First-principles data

chlorinated rutile TiO$_2$(110) (2.6 terminal Cl/nm², 2.6 bridging Cl/nm²), etch step *TiCl2 + *O + HF(g) + HF(g) → *TiCl2-F + *O-H + HF(g) (HF splitting its H-F bond over TiCl2 and O, with a second HF as the proton's relay), at a site where one Ti atom starts bonded to O at 1.83, O at 1.84, O at 1.96, O at 2.01, Cl at 2.47, Cl at 2.50 Å, 1.15 nm² cell by rev-vdW-DF2//r2SCAN+rVV10 (remark: not checked against measurements; includes the strain of a crowded layer; sensitive to the slab's thickness) → co-adsorption energy of both molecules before reaction (negative if bound) -1.58 eV
H-Si(111) surface with each top Si atom singly terminated, etch step (*Si)GeHF2 + HF(g) + H2O(g) → *SiH + GeHF3(g) + H2O(g) (HF breaking the last Ge-Si back bond, with H2O as the proton's relay), 1.15 nm² cell by HSE06-D3(BJ)//r2SCAN+rVV10 (remark: not checked against measurements) → co-adsorption energy of both molecules before reaction (negative if bound) -0.82 eV, reaction energy (from the separated reactants to the separated products) 0.12 eV, reaction energy (from the separated reactants to the adsorbed products, before desorption) -0.27 eV, desorption energy of both gaseous products 0.39 eV
α-cristobalite SiO$_2$(101) slab terminated by 4.9 single Si–OH groups per nm² of surface, etch step (*O)3SiF + H2O(g) + H2O(g) → (*O)2SiF(OH) + *OH + H2O(g) (H2O breaking the Si-O back bond, with a second H2O as the proton's relay), 1.63 nm² cell by r2SCAN+rVV10 (remark: not checked against measurements) → co-adsorption energy of both molecules before reaction (negative if bound) -1.25 eV, reaction energy (from the separated reactants to the separated products) 0.24 eV, reaction energy (from the separated reactants to the separated products, at the best site found) -0.20 eV, reaction energy (from the separated reactants to the adsorbed products, before desorption) -0.23 eV
Si$_{0.5}$Ge$_{0.5}$(100)-(2×1) with its dimer atoms each bearing one H, etch step (*Ge)2(*SiH)GeH + HF(g) + H2O(g) → (*Ge)2(*SiH)GeF + H2(g) + H2O(g) (HF replacing H, with H2O as the proton's relay), 1.22 nm² cell by ωB97M-V//r2SCAN+rVV10 (remark: not checked against measurements; one random arrangement of the alloy) → co-adsorption energy of both molecules before reaction (negative if bound) -0.74 eV, reaction energy (from the separated reactants to the separated products) -0.27 eV, reaction energy (from the separated reactants to the adsorbed products, before desorption) -0.81 eV, desorption energy of both gaseous products 0.54 eV
amorphous Si3N4 with 4.3 NH2 and 4.3 NH per nm², etch step (*N)3Si(NH2) + HF(g) + HF(g) → (*N)2SiF(NH2) + *NH + HF(g) (HF breaking the Si-N back bond, with a second HF as the proton's relay), at a site where one Si atom starts bonded to N at 1.73, N at 1.73, N at 1.79, N at 1.79 Å, 1.16 nm² cell by r2SCAN+rVV10 (remark: not checked against measurements; one patch of a glass that a learned potential made; one site of one small amorphous model; the surface is metastable, as it has a lower form) → co-adsorption energy of both molecules before reaction (negative if bound) -1.76 eV, reaction energy (from the separated reactants to the separated products, at the best site found) -2.15 eV
amorphous InGaZnO$_4$ with an OH coverage of 6.9 nm⁻², etch step *Zn + *OH + HF(g) + H2O(g) → *Zn-F + H2O(g) + H2O(g) (HF turning OH into H2O, with H2O as the proton's relay, with its F going to Zn), 1.16 nm² cell by RPBE//r2SCAN+rVV10 (remark: not checked against measurements; one patch of a glass that a learned potential made; the surface is metastable, as it has a lower form) → co-adsorption energy of both molecules before reaction (negative if bound) -1.20 eV, reaction energy (from the separated reactants to the separated products) 0.51 eV, reaction energy (from the separated reactants to the separated products, at the best site found) -0.33 eV, reaction energy (from the separated reactants to the adsorbed products, before desorption) -0.86 eV
aminated monoclinic HfO2(001), with 3.8 bridging NH2 and 3.8 bridging OH per nm², etch step *Hf + *NH2 + HCl(g) + H2O(g) → *Hf-Cl + H2O(g) + NH3(g) (HCl turning NH2 into NH3, with H2O as the proton's relay), 1.06 nm² cell by ωB97M-V//r2SCAN+rVV10 (remark: not checked against measurements; the surface is metastable, as it has a lower form) → co-adsorption energy of both molecules before reaction (negative if bound) -1.14 eV, reaction energy (from the separated reactants to the separated products) -0.18 eV, reaction energy (from the separated reactants to the separated products, at the best site found) -0.57 eV, reaction energy (from the separated reactants to the adsorbed products, before desorption) -1.82 eV
H-Ge(100) surface (2×1, 1 H on each dimer atom), etch step (*Ge)GeF3 + HF(g) + HF(g) → *GeH + GeF4(g) + HF(g) (HF breaking the last Ge-Ge back bond, with a second HF as the proton's relay; once the site has reacted with 2 HF), 1.28 nm² cell by r2SCAN+rVV10 (remark: not checked against measurements) → co-adsorption energy of both molecules before reaction (negative if bound) -0.84 eV, reaction energy (from the separated reactants to the separated products, at the best site found) 0.47 eV
amorphous Si2N2O with 1.7 NH2, 3.4 OH and 3.4 NH per nm², etch step (*N)(*O)2Si(NH2) + HF(g) + H2O(g) → (*N)(*O)2SiF + H2O(g) + NH3(g) (HF replacing NH2, with H2O as the proton's relay), at the Si that starts bonded to O at 1.63, O at 1.64, N at 1.71 and N at 1.72 Å, whose 1.71 Å bond breaks, 1.18 nm² cell by rev-vdW-DF2//r2SCAN+rVV10 (remark: not checked against measurements; one patch of a glass that a learned potential made; one site of one small amorphous model; the surface is metastable, as it has a lower form) → co-adsorption energy of both molecules before reaction (negative if bound) -1.38 eV
4H-SiC(0001), with one OH on each top Si atom, etch step (*C)3Si(OH) + HF(g) + HF(g) → (*C)3SiF + HF(g) + H2O(g) (HF replacing OH, with a second HF as the proton's relay), 0.98 nm² cell by r2SCAN+rVV10 (remark: not checked against measurements; on the hexagonally stacked one of this polytype's two terraces) → co-adsorption energy of both molecules before reaction (negative if bound) -1.10 eV, reaction energy (from the separated reactants to the separated products) -0.18 eV, reaction energy (from the separated reactants to the adsorbed products, before desorption) -1.28 eV, desorption energy of both gaseous products 1.10 eV